According to HSE06, monoclinic CaYScTe2Se2 (space group P2/m) has a calculated band-gap energy of 1.3 eV.